{"formula": "[Cd(C₅H₇O₂)(H₂O)₅]⁺ in aqueous solution", "case": "pentagonal bipyramidal, singlet, ligand bound by 2 carbonyl O; ligand, in any protonation state: acetylacetonate", "xc": "ωB97M-V/SMD//B3LYP-D4 with no outer waters", "ε_HOMO [eV]": -8.681, "E_LUMO (possibly a diffuse state) [eV]": 0.409, "ΔE_solv (continuum model) [kJ mol⁻¹]": -296.5, "electric dipole moment μ (centre-of-mass origin) [D]": 6.11}
{"formula": "a-TiO₂ substrate with 4.1 OH per nm² after the Ru(PhEt)(Et-chd) precursor has reacted with a surface O-H group to give bound O-Ru(PhEt)(Et-chd·H)", "case": "reaction Ru(PhEt)(Et-chd·H)* + H2 → Ru(Et-chd·H)(H2)* + PhEt (with the co-reactant's H-H bond parted), 1.46 nm² cell, gas at 10 Pa", "xc": "transition-state theory on r2SCAN+rVV10", "remark": "not checked against measurements; a lower path may exist; from a constrained structure, not a true saddle; one patch of a glass that a learned potential made; the precursor's own reaction is doubtful; with estimated vibrations", "Arrhenius Ea of the reaction from the adsorbed state at 250 °C [eV]": 0.47, "log10 of the prefactor of the reaction from the adsorbed state in s⁻¹ at 250 °C": 11.6, "log k (base 10, k in s⁻¹) for the surface reaction from the adsorbed state at 250 °C": 7.1, "log10 of the reaction probability at 250 °C": -6.0}
{"formula": "Ta(NMe2)5 adsorbed on bare Ge(100), with buckled dimers (p(2×2))", "case": "coverage 0.78 per nm², intact", "xc": "ωB97M-V//r2SCAN+rVV10", "remark": "the same calculation in r2SCAN+rVV10 missed its lab check; partly dissociated, with a bond stretched by over 18%; at best metastable, as a reacted form is lower in r2SCAN+rVV10", "adsorption energy E_ads (negative = exothermic) [eV]": -1.66}
{"formula": "H2O impurity (one molecule, intact or as two OH) in amorphous InGaZnO₄ from a 270 K/ps quench", "case": "at a site beside a void where it rests at charge 0 as two hydroxyls, with O bonded to Ga at 1.85 Å, In at 2.09 Å, and O bonded to Zn at 1.96 Å, Zn at 2.01 Å, Zn at 2.15 Å, Fermi level at the conduction band minimum, against water vapour", "xc": "HSE06 (relaxed in HSE06)", "remark": "a learned potential made the glass; not checked against measurements, and a related check on crystals missed; without dispersion; one site in one model", "E_f (q = 0) [eV]": -1.84}
{"formula": "second transition state in the aqueous cleavage of the Si-O bond of Si(OH)3-OTi(OH)3 (a cluster model of a silicate of Ti) by acid hydrolysis with H3O⁺", "case": "3 further explicit waters, etchant at 1 mol/L, associative path; at this point: H transfer", "xc": "B3LYP-D4/C-PCM", "Si-O bond distance (bond to the leaving group) [angstrom]": 1.774, "magnitude of the imaginary wavenumber [cm-1]": 307}
{"formula": "bare Ru(0001)", "case": "reaction HfI4 → HfI3* + I* at a full inhibitor layer of aniline (bound by aniline → C6H6N* + ½ H2; 1.9 per nm²), 1.57 nm² cell, gas at 10 Pa", "xc": "transition-state theory on optB88-vdW//r2SCAN+rVV10", "remark": "not checked against measurements; an unconfirmed saddle; the inhibitors move aside, over an unknown barrier; with estimated vibrations", "log10 of the net rate per site in s⁻¹ at 150 °C, ignoring competing reactions": 4.0, "log10 of the net rate per site in s⁻¹ at 250 °C, ignoring competing reactions": 3.9, "log10 of the net rate per site in s⁻¹ at 350 °C, ignoring competing reactions": 3.9}
{"formula": "wz-GaN with Ge and compensating vacancies on 6.25% and 2.08% of the cation lattice sites, respectively", "case": "stress-free, one quasi-random Ga44Ge3N48 cell, uniform polarization reversal through the layered hexagonal structure", "xc": "r2SCAN+rVV10", "mean anion travel with respect to the cation sublattice [angstrom]": 1.277, "average dynamical charge per anion along the switching path [e]": -2.97}
{"formula": "Ir(CH₂CHCH₂)₂* + H* → Ir(CH₂CHCH₂)* + CH₃CHCH₂* on Ir(211)", "xc": "RPBE//rev-vdW-DF2", "remark": "this method puts whole depositions too far uphill", "ΔE_rxn (species adsorbed separately) [eV]": -0.25}
{"formula": "self-trapped holes (a peroxide at charge +2) in amorphous In-Ga-Zn oxide (In:Ga:Zn = 1:1:2)", "case": "on atoms within a few Å of an O site at the top of the valence band, originally bonded to Ga at 1.82 Å, Zn at 1.90 Å, Zn at 2.03 Å, Zn at 2.22 Å", "xc": "DD-PBE0", "remark": "a learned potential made the glass; not checked against measurements, and a related check on crystals missed; a single hole may be bound too weakly; one site in one model; includes a lasting rearrangement of the glass", "(+2/+1) thermodynamic transition level below the conduction band edge [eV]": 2.16, "(+1/0) thermodynamic transition level below the conduction band edge [eV]": 2.31, "(+2/+1) thermodynamic transition level above the valence band edge [eV]": 1.31, "(+1/0) thermodynamic transition level above the valence band edge [eV]": 1.16}
{"formula": "tetragonal (P42/nmc) HfO₂:Ca with Ca at a cation-site fraction of 3.12% and compensating V_O at an O-site fraction of 1.56%", "case": "clamped to the polar phase's (111) plane at +3% biaxial strain, in its own lowest orientation, one quasi-random Hf31CaO63 cell", "xc": "r2SCAN+rVV10", "remark": "the tetragonal cell is distorted, and is tetragonal only on average", "average AIM (Bader) charge of Ca [e]": 1.59, "average AIM (Bader) charge of Hf [e]": 2.73, "average AIM (Bader) charge of O [e]": -1.37}
{"formula": "thermally activated atomic layer deposition of Ni₂Si via a Ni(CH₂CHCH₂)₂–SiH₄ pulse sequence on (100)-oriented, nickel-terminated δ-Ni₂Si (unit cell with b < a < c)", "case": "doses: 10 Pa for 2 s then 100 Pa for 10 s, with 5 s purges", "xc": "a mean-field microkinetic model on r2SCAN+rVV10//rev-vdW-DF2 (worse than guessing on published processes)", "remark": "this model missed its lab check; growth from the precursor alone may be false; the precursor already loosens a ligand as it lands; the model has no sink for the precursor's carbon, so any that stays limits growth; saturation is unsure, as dense layers rebuild the surface; unlimited, CVD-like growth from an endless supply of gas, off the film's composition, with solid C favoured", "net Ni growth per cycle at 400 °C [atoms/nm²]": 24000, "net Si growth per cycle at 400 °C [atoms/nm²]": 47000}
{"formula": "bare, unpassivated (110) RuAl", "case": "C atom (in C5CrO5; bonded to O and Cr, and to 2 Ru and Al of the surface; one of 2 alike) of reacted Cr(CO)6 (split into C5CrO5 (on Al and Ru) and CO (on Al and Ru)), coverage 1.00 per nm²", "xc": "PBEsol ΔSCF on r2SCAN+rVV10 geometries", "remark": "its lab check passed, but had no case like this; other products may be lower", "C 1s core-level binding energy relative to EF (calibrated against one experimental peak) [eV]": 285.23}